orthorhombic Cu3Se2 (Cmm2, No. 35) (-3.6% biaxial strain in (001), no Poisson relaxation) was studied in DFT-PBE (remark: doubtful: it relaxed to a cell whose proportions differ from the given one's by over 8%), where its density of states within about 0.2 eV of the Fermi level equals 0.795 states/eV per atom, its energy relative to the unstrained cell equals 23.89 meV/atom and its mean in-plane stress, positive in tension equals -6.317 GPa.
Within optB88-vdW, monoclinic NiCuSe2S2 (P2/m, No. 10) (+0.5% axial strain in the [001] direction) is found to have a density of states within about 0.2 eV of the Fermi level of 0.542 states/eV per atom.